Simulation summary

HSE06 predicts that GdAg2In in P4/mmm (P4/mmm order with 33% unlike pairs) has a net spin moment of 1.8 μB per atom.
TASK predicts that orthorhombic CH₄N₂Se in P2₁2₁2, No. 18 has a conduction-band effective mass of 1.67 m₀.
MACE-MPA-0 (machine-learned potential) predicts that orthorhombic Mg₂S₄Sn in Cmc2₁, No. 36 has a minimum optical phonon frequency ω_min at the Γ point (imaginary modes negative) of 34.38 cm⁻¹.
r2SCAN+D3(BJ) gives orthorhombic C₂H₁₀N₂S₅ in P2₁2₁2, No. 18 a formation energy of -0.2 eV/atom.
HSE06 predicts that rhombohedral Br₆K₂ScTl in R3, No. 146 (with the lattice vectors of K₂ScTlCl₆) has a computed minimum direct band gap of 4.025 eV.
PBEsol gives tetragonal Al₃FeRu₄ in P4/mmm, No. 123 (-0.75% uniaxial deformation along [001]) a net spin moment of 0.0 μB per atom.
GFN1-xTB (tight binding) predicts that Si5Ge4Sn in Imm2 (-1.2% uniaxial strain along [001]) has a mean atomic volume of 24 Å^3/atom.
r2SCAN gives orthorhombic RuSi₂Zr₂ in Immm, No. 71 a formation energy of -1.0 eV/atom.
PBEsol predicts that orthorhombic Ga₂InN₆Sc₃ in Amm2, No. 38 has a formation energy of -1.0 eV/atom.
HSE03 predicts that MoCo4Al5 in P4/mmm (+2.4% biaxial strain in the (001) plane, other dimensions held) has a near-Fermi-level density of states (DOS, window half-width ≈ 0.2 eV) of 0.366 states/eV per atom, an E_strained − E_unstrained of 19.37 meV per atom and an average in-plane stress (σxx + σyy)/2 (tensile > 0) of 10.28 GPa.
EAM (force field) gives cubic Al₂CoNi in Fm3̄m, No. 225 a bulk modulus of 117 GPa.
HSE06 predicts that triclinic N₂SSeTeY₄ in P1, No. 1 has a computed E_gap of 1.8 eV.